Compound; Space group; Case; Functional; Result
TaSnS4; -; sheet; PW91; DOS near E_F (about ±0.2 eV) 0.419 states/eV per atom
SiGe; Ama2; uniaxial strain ε = +1% along [010]; PBE; "E(ε) − E(0) 0.762 meV atom⁻¹; σ_uniaxial (tensile > 0) 1.091 GPa"